Calculated properties

compound & space group & method & remark & result \\
\hline
InB$_{3}$As$_{4}$ & P-43m & GGA-PBEsol & - & bulk elastic modulus 104 GPa \\
CdZnTe2 & P3m1 & GGA-PBEsol & without LO-TO splitting & highest optical phonon frequency at Γ 175 1/cm \\
PdNiGeSi & Pmn2$_{1}$ & PET-MAD-S 1.6 (machine-learned potential) & - & cell volume per atom 14 Å3/atom \\
La-Au-Ga-Al compound LaAu$_{3}$GaAl & P2/m & RPBE & - & cell volume per atom 21 Å3/atom \\
barium strontium oxide Ba$_{2}$SrO$_{3}$ & P-3m1 & PW91 & - & E$_{f}$ -2.6 eV per atom \\
cadmium manganese telluride CdMnTe$_{2}$ & P3m1 & GGA-PBE & not the ground state & reciprocal of the direction-averaged inverse hole effective mass 0.190 mₑ; highest spin magnetic moment among all atomic sites 4.305 μB \\
MoRe6Co & P-6m2 & SCAN & doubtful: it includes the strain energy of another functional's geometry & E$_{f}$ 0.1 eV per atom \\
Sn-Mg compound SnMg & Fm-3m & GGA-PBEsol & - & cell volume per atom 26 Å3/atom \\